Simulation summary

With r²SCAN+rVV10, we obtain for Bi2ScAlO6 (R-3, No. 148) (remark: doubtful) a harmonic mean of the directional hole effective masses of 1.104 m_0.